Calculated properties

Calculations on the (001) Rh4InSe8 surface [F-43m] (10.5 Å film) with r²SCAN+D3(BJ)-ATM yield a DOS near E_F (about ±0.2 eV) of 0.499 states/eV per atom.
With MACE-MPA-0+D3(BJ) (machine-learned potential), we obtain for neutral V_Hf (site 1 of 2) in Hf3Ti2Se10 [P-3m1] (45-atom cell, from the pure elements) a defect formation enthalpy ΔH_f of 7.1 eV.
Calculations on Mn3SnC [Cmcm] with HSE06 (remark: doubtful: it relaxed to a cell whose proportions differ from the given one's by over 8%) yield a mean atomic volume of 16 A^3/atom.
With r2SCAN, we obtain for the (100) FeSeO4 surface [Pmn2_1] (11.9 Å film) (remark: not the ground state) a maximum spin magnetic moment on a single atom of 3.534 μ_B.
Calculations on neutral Rb_i in Rb3NaRu2O8 [P-3m1] (28-atom cell, from the pure elements) with PBEsol yield a defect formation enthalpy ΔH_f of 1.7 eV.
Calculations on Pb3Sn2S4Se [I4mm] with r2SCAN yield an a-axis lattice constant of 4.207 Å and a length of lattice vector c of 30.21 Å.
With r2SCAN, we obtain for Mg3HfTi2N6 [C2/m] an a-axis lattice constant of 5.317 Å, a length of lattice vector b of 9.214 Å and a length of lattice vector c of 5.332 Å.
With PBEsol, we obtain for the (10-10) Cs2PbCl6 surface [P-3m1] (18.9 Å film) an electron affinity (EA) of 5.0 eV.
Calculations on the (100) BaCaSb surface [P4/nmm] (4.9 Å film) with HSE06 yield a calculated energy band gap of 0.0 eV.
Calculations on Zn substituting for Ni (site 2 of 2) in ScSbNi2O6 [R3] (1 in 8) with PBEsol yield a total magnetic moment per cell of 1.999 μ_B and a maximum spin magnetic moment on a single atom of 1.428 μ_B.
With MACE-MPA-0 (machine-learned potential), we obtain for MgCdTeSe [Cc] an arithmetic mean of the Voigt and Reuss shear moduli of 13.94 GPa, a Young's modulus (Voigt–Reuss–Hill average) of 37.22 GPa, a highest zone-center phonon frequency of the computed cell of 254.0 cm⁻¹, a mixing energy relative to MgCdSe2 and MgCdTe2 in the I-42d structure of 6.957 meV atom⁻¹, a ν (Hill average) of 0.335 and a polycrystalline longitudinal sound velocity of 3.545 km/s.
With r²SCAN+rVV10, we obtain for W substituting for Ti in TiIrSi [P31m] (1 in 9) a ΔE_sub of 2.2 eV.
With LDA, we obtain for the (100) Al5PSb4 surface [I-4] (4.7 Å film) an electron work function of 4.4 eV.
With PBEsol, we obtain for the (110) Mg2HfO4 surface [C2/m] (12.6 Å film) a surface energy σ of 1.5 J/m^2.
Calculations on the (100) SrAg5In surface [I-4m2] (10.8 Å film) with HSEsol (remark: doubtful) yield a DOS near E_F (about ±0.2 eV) of 0.276 states/eV per atom.
Calculations on the (010) Ti2Ni2GeSi surface [Pmc2_1] (14.0 Å film) with HISS (remark: doubtful: it includes the strain energy of another functional's geometry) yield a surface energy σ of 2.7 J/m^2.